DFT results

We ran HSE06 ΔSCF on r2SCAN+rVV10 geometries on a surface Hf atom (bonded to 6 O, and to Cl of the adsorbate; 1.3 Å below the adsorbate-free surface's top heavy atom; one of 2 alike) beside reacted SiH3Cl (split into SiH3 (on O) and Cl (on Hf)) on clean m-HfO2(-111) (coverage 0.76 per nm²) (remark: its lab check passed, but had no case like this; its calibration, in a metal, may not carry over; other products may be lower; less sure for a transition metal in a compound) and found that its core-level Hf 4f7/2 binding energy (from the vacuum level of the adsorbate-free surface, calibrated to one measured line) is 21.69 eV.